Simulation summary

At the hybrid DFT (HSE06) level, the Pt-Al pair (PtSi–AlSi) in Si (charge 0, spin 1/2, about C1 symmetry, nucleus: Pt with 3 Si at 2.34 to 2.35 Å and 1 Al at 2.44 Å, part of the defect, 2.35 Å from the atom with the most spin) (remark: transition-metal guests' couplings missed their lab check; much of the isotropic part may be the PAW potential's error; the orbital term is left out, and may be large) shows a ¹⁹⁵Pt principal hyperfine coupling constant (smallest in magnitude) of 208 MHz, a ¹⁹⁵Pt hyperfine A-tensor eigenvalue of intermediate magnitude of -570 MHz, a ¹⁹⁵Pt hyperfine A-tensor eigenvalue of greatest magnitude of -636 MHz and a core-polarization part of the isotropic ¹⁹⁵Pt hyperfine coupling of -70.5 MHz.

At the hybrid DFT (HSE06) level, Pt on Ga's site in wurtzite GaN in P63mc (charge 0, spin 3/2, about C3v symmetry, nucleus: Pt with 4 N at 2.09 to 2.10 Å, part of the defect and with the most spin) (remark: transition-metal guests' couplings missed their lab check; much of the isotropic part may be the PAW potential's error; the orbital term is left out, and may be large) shows a ¹⁹⁵Pt principal hyperfine coupling constant (smallest in magnitude) of -1002 MHz, a ¹⁹⁵Pt hyperfine A-tensor eigenvalue of intermediate magnitude of -1008 MHz, a ¹⁹⁵Pt hyperfine A-tensor eigenvalue of greatest magnitude of -1008 MHz and a core-polarization part of the isotropic ¹⁹⁵Pt hyperfine coupling of -882 MHz.